Calculated properties

| crystal | system | theory | remark | QTAIM charge of the attacked S center [e] | Bader charge on the leaving S atom [e] | Bader charge q of the O from the incoming molecule [e] | transferred-H Bader charge [e] |
|---|---|---|---|---|---|---|---|
| amorphous GeS2 | reaction S-S + H2O → S-OH + H-S of one molecule with one S-S bond, at one 2.05 Å bond picked for a low product, with the attacked S bonded to 2 S, and the leaving S to 1 S and 1 Ge at an angle of 98° to the bond, in the product | r²SCAN+rVV10 | a learned potential made the glass | 0.57 | -0.29 | -1.15 | -0.02 |